We ran DFT (r2SCAN) on NbSi15B8P8 [C2] and found that its mass density is 2.86 g/cm3, its energy above the convex hull of competing phases is 154 meV per atom and its crystal binding energy relative to isolated atoms is 4.92 eV/atom.